DFT (r2SCAN) gives Sr₃MnO₅ (space group I4/mcm) a largest spin moment on one atom of 2.640 μB.
revPBE+D3(BJ) gives In2GaAlO6 (space group P-6m2) (remark: doubtful) a hole mass (harmonic mean over directions) of 2.012 m_e.
rVV10 gives cubic WO₃ (-0.75% biaxial strain parallel to (110)) (remark: doubtful) an electron effective mass of 0.25 electron masses. In the lab, unstrained WO3 (P21/c) shows an electron mass of 0.9 m_e (298 K, approximate value).
DFT-PBE predicts that ZrSiC₂ (space group P3m1) (remark: doubtful: it includes the strain energy of another functional's geometry) has a formation energy of -0.05 eV per atom.
GFN1-xTB (tight binding) predicts that 21R-SiC has a hole mass (harmonic mean over directions) of 0.917 m_e. Measurements on SiC (phase not stated) find a hole mass of 1 m_e (mean value).
MACE-MPA-0 (machine-learned potential) gives MoFeB (space group P-62m) a formation energy of -0.34 eV per atom.
GW (G₀W₀@PBE) gives TiGeO₄ (space group Cmmm) (+1% biaxial strain parallel to (010)) a calculated band gap of 2.78 eV.
DFT-PBEsol predicts that CoFeB (space group Ima2) has a volume of 8.5 Å³ per atom.